DFT results

a (101)-oriented CuGa₂Te₄ surface [I4̄2m, #121] (10.3 Å film) was studied in vdW-DF-cx, where its density of states within about 0.2 eV of the Fermi level equals 0.662 states/eV per atom. Within r²SCAN, a thin film exposing the (110) face of Ca₃Sr₄ (about 10 Å thick ({110} on the underlying cubic axes), with Ba for the outermost Ca) is found to have a density of states within about 0.2 eV of the Fermi level of 1.374 states/eV per atom. a (110)-oriented AlFeMnNb surface [F4̄3m, #216] (6.2 Å film) was studied in DFT-LDA, where its density of states within about 0.2 eV of the Fermi level equals 0.988 states/eV per atom, its spin polarisation near the Fermi level equals -29.06 % and its largest spin moment on one atom equals 2.308 μB. A (001) film of Hf2CoNi6 (about 12 Å thick (on the ordered crystal's own axes), with Pd for the outermost Ni) was studied in GGA-PBEsol, where its density of states within about 0.2 eV of the Fermi level equals 0.966 states/eV per atom, its spin polarisation near the Fermi level equals -22.47 % and its largest spin moment on one atom equals 0.721 μB. Within GGA-PBEsol, the (110) surface of CaScZnGa [F-43m] (4.9 Å film) is found to have a density of states within about 0.2 eV of the Fermi level of 0.730 states/eV per atom. a (101̄0)-oriented CoIr₅ surface [P6̄2m, #189] (12.1 Å film) was studied in r²SCAN (remark: not the ground state), where its density of states within about 0.2 eV of the Fermi level equals 1.116 states/eV per atom, its spin polarisation near the Fermi level equals -5.18 % and its largest spin moment on one atom equals 1.997 μB. The (110) surface of Ti2In3 [P4/m] (9.5 Å film) was studied in r²SCAN, where its density of states within about 0.2 eV of the Fermi level equals 0.885 states/eV per atom. Within r²SCAN, a (010)-oriented AlNi₂P surface [P2₁/c, #14] (10.9 Å film) is found to have a density of states within about 0.2 eV of the Fermi level of 0.404 states/eV per atom.